First-principles data

InAlP2 (I-42d) was studied in r2SCAN, where its directionally averaged linear thermal expansion coefficient α_L at 1000 K equals 5.4 ppm/°C and its directionally averaged linear thermal expansion coefficient α_L at 1300 K equals 5.5 ppm/°C.

Sn2OF5 (C2/m) was studied in r2SCAN, where its wavenumber of the most intense Raman band equals 600 cm^-1, its % of total integrated Raman intensity in the dominant peak equals 59, its absolute Raman scattering efficiency of the strongest line equals 680 ×10⁻⁹ per cm per sr, its Raman efficiency summed over all modes equals 1100 ×10⁻⁹ per cm per sr and its average electronic permittivity ε_el equals 2.87.

BaCaMgSbAs (Cmc21) (for T = 300 K) was studied in r2SCAN+rVV10, where its median mean free path of heat-carrying phonons equals 29 nm, its thermal-conductivity-weighted median phonon group velocity equals 2.1 km s⁻¹ and its median τ_ph (heat carriers) equals 12 ps.

CdBeTe2 (Pna21) (for T = 300 K) was studied in r2SCAN+rVV10, where its κ_L,a equals 5.3 W m-1 K-1, its lattice thermal conductivity κ_l in the b direction equals 6.1 W m-1 K-1 and its lattice thermal conductivity along the c axis equals 6.0 W m-1 K-1.